Calculated properties

Task: estimate the r2SCAN+rVV10 result for Mo_Al near the interface of monolayer MoS2 capped with amorphous Al2O3 (interface 1, depth 2.9 Å into a-Al2O3, 4 oxygen neighbors) (remark: one site in one model; not converged with the cell's size; the same calculation in HSE06 missed its lab check).
Answer: trap energy above the valence band of 1L MoS2, +2/+1 transition 1.35 eV

Q: What does r2SCAN+rVV10 give for an O vacancy near the interface of amorphous SiO2 on monolayer MoS2 (5.1 Å into the amorphous SiO2 from interface 1, at a site bonded to 2 Si) (remark: one site in one model; a metastable level in HSE06; not converged with the cell's size; the same calculation in HSE06 missed its lab check)?
A: The trap energy above the valence band of 1L MoS2, +2/+1 transition is 0.54 eV.

Q: What does HISS give for H_i near the a-HfO2/1L-MoS2 interface (0.4 Å into monolayer MoS2 from interface 2, bonded to 1 O in charge state +1 and to 1 Hf in charge state -1) (remark: one site in one model; one charge is only metastable; the same calculation in HSE06 missed its lab check)?
A: The trap energy above the valence band of 1L MoS2, +1/0 transition is 4.40 eV and the trap energy above the valence band of 1L MoS2, +1/-1 transition is 3.22 eV.